Calculated properties

DFT (r2SCAN) run on amorphous InGaZnO_x (In/Ga/Zn molar ratio 2/3/1), O atom (bonded to 2 In, 1 Ga and 1 Zn; 3.64 Å from the defect) at interstitial H (charge -1; as a hydroxyl; nearest metals Zn at 2.4 Å, In at 2.5 Å, In at 2.5 Å, Ga at 2.7 Å and Ga at 2.7 Å) (remark: not checked against measurements; a learned potential made the glass; metals trap two of the electrons, and in HSE06 such forms are almost never as stable as charge +1; without the cell's charged background, about 0.2 eV higher per unit of positive charge; with the core hole its sign may differ) finished: O 1s binding energy shift in the initial-state approximation, relative to the O mean in the pristine film = 0.59 eV, initial-state O 1s core-level binding energy shift relative to the same atom in the defect-free structure = -0.23 eV